First-principles data

Compound & Case & Theory & Remark & Adsorption energy (negative if bound) [eV] & Change in adsorption energy from the clean surface (positive if weaker) [eV] \\
\hline
Br adatom on Ta-precovered, Al-terminated Al3Ta(110) (17.9 Ta/nm²) & 1.4 nm² of surface per periodic cell & rev-vdW-DF2 & this method missed its lab check on clean surfaces & -4.71 & -1.29 \\